First-principles data

crystal  space group  case  method  remark  result  measured
SrCaNi4F12  C2/m  -  GGA-PBEsol  doubtful  me* 5.26 mₑ  -
MnPt5P  P4/mmm  -  DFT-LDA  -  volume per atom 15 Å3/atom  -
ordered Mg0.5Zn2.5Hf2  P4/mmm  -  HSE  -  computed Eg 0.0 eV  -
Ti4Nb4Rh  I4/mmm  -  HISS  -  computed Eg 0.0 eV  -
Nb5Se4  I4/m  Zr on the Nb site (ZrNb) (12-fold site), 1/15 substitution  MS-B86bl  -  N(E) within ~0.4 eV of EF 0.541 states/eV per atom  -
Na10CuAgAs4  P2/m  -  PET-OMat-S (machine-learned potential)  -  volume per atom 24 Å3/atom  -
YAlO3  Pmc21  -  r2SCAN+D3(BJ)-ATM  -  formation energy from the elements -3.6 eV per atom  YAlO3 (perovskite, Pnma): formation enthalpy = -1813.4 kJ/mol (298 K)
Sr2Ga2Ge  C2/m  neutral Ge vacancy (VGe), cell size N_atoms = 30  r²SCAN  -  mean outward NN displacement Δr around the defect -0.048 Å; maximum change in position of a host atom 0.177 Å  -
Cs2KMoBrCl5  I4mm  -  GGA-PBEsol  -  hole conductivity effective mass (directional harmonic mean) 2.887 mₑ; max. atomic spin moment ms 1.905 μ_B; ΔH_mix relative to Cs2KMoBr6 (Fm-3m) and Cs2KMoCl6 (Fm-3m) 1.426 meV per atom  -
Cd3ZnSe4  Pm  neutral Se vacancy (site 1 of 4), 32-atom cell  HSE  -  computed largest spacing between adjacent energy levels near the Fermi level 2.230 eV; computed E_gap (HOMO-LUMO) 2.230 eV  -
Ta4W  I4/m  (100)-oriented surface, 7.3 Å thin film  r2SCAN+SOC  -  N(E) within ~0.2 eV of EF 0.934 states/eV per atom  -
FeCu4SeS3  Cm  -  r²SCAN  -  volume per atom 17 Å3/atom  -
Cs2AcBiTe4  P2/m  -  MACE-MPA-0 (machine-learned potential)  -  Debye temperature from elastic wave velocities 141.4 K  -
Ti8Ru3Pd  P4/mmm  neutral Ti antisite on the Ru site (TiRu) (site 1 of 2), 48-atom supercell, referenced to the pure elements  PET-MAD-S 1.6 (machine-learned potential)  -  formation enthalpy 2.3 eV  -
SrCa6Mg2  P4/mmm  La substituting for Ca (site 2 of 3), 1 in 24  GGA-PBEsol  -  substitution energy 0.4 eV  -
AuCu4  I4/mmm  (110)-oriented surface, 7.7 Å thin film  r²SCAN  -  electron work function 4.8 eV  -
URuSi  Pnma  Lu on the U site (LuU), 1/8 substitution  DFT-LDA  -  spin polarization ratio near the Fermi energy 15.53 %; total magnetic moment per cell 5.442 μ_B; max. atomic spin moment ms 1.054 μ_B  -
Hf4CoP  P4/mcc  (101) surface, 8.1 Å film  r²SCAN  -  mean nearest-neighbour (NN) spacing 2.582 Å; film thickness (nucleus to nucleus) 6.587 Å; minimum interatomic distance 2.462 Å  -
Ta2Co3Au2  R-3m  (0001)-oriented surface, 19.9 Å thin film  r²SCAN  doubtful: the cells may be in different spin or electronic states, so their differences needn't come from the stated change  electron work function 5.0 eV  -
Pb2CdSeTe2  P3m1  (11-20)-oriented surface, 4.4 Å thin film  r²SCAN  -  computed Eg 1.4 eV  -
ordered ZnSe0.5Te0.5  P3m1  Sb on the Te site (SbTe) (site 3 of 4), 1/12 substitution  DFT-LDA  doubtful: it includes the strain energy of another functional's geometry  substitution energy 1.3 eV  -
In8TeS2Se5  -  sheet  r2SCAN+D3(BJ)-ATM  doubtful  electron affinity χ 4.2 eV  -
YPd9In2  P4/mmm  Cu on the Pd site (CuPd) (site 4 of 4), 1/18 substitution  r²SCAN  -  N(E) within ~0.4 eV of EF 0.541 states/eV per atom  -
MgSn2Sb2  Cmc21  (100)-oriented surface, 4.7 Å thin film  GGA-PBEsol  -  electron affinity χ 4.0 eV  -
AuInSn  Cm  Pb substituting for In (site 2 of 4), 1 in 12  HSE  -  substitution energy 0.5 eV  -
LaAuS2  Pmma  neutral S self-interstitial (S(i)), 32-atom supercell, referenced to the pure elements  MACE-MPA-0 (machine-learned potential)  -  formation enthalpy 0.6 eV  -
La2H5  I41/amd  (110)-oriented surface, 9.7 Å thin film  HSE  -  computed Eg 0.0 eV  -
SrRuP  P4/nmm  -  r2SCAN+SOC  -  volume per atom 24 Å3/atom  -
BaNbNiAs2  I-4m2  Sb substituting for As, 1 in 10  optPBE-vdW  doubtful: it includes the strain energy of another functional's geometry  substitution energy 0.9 eV  -
Hf3S2Te4  P3m1  I on the Te site (ITe) (site 1 of 4), 1/16 substitution  DFT-LDA  doubtful: it includes the strain energy of another functional's geometry  substitution energy -0.8 eV  -
Ba2PbF6  Immm  -  r²SCAN  -  me* 0.93 mₑ  -
CsScHgF6  P312  O substituting for F, 5.56% O  GGA-PBEsol  -  total magnetic moment per cell 1 μ_B; max. atomic spin moment ms 0.721 μ_B  -